Simulation summary

* Ag₂GeS₄Sr (I222): r2SCAN meta-GGA E_f -0.89 eV atom⁻¹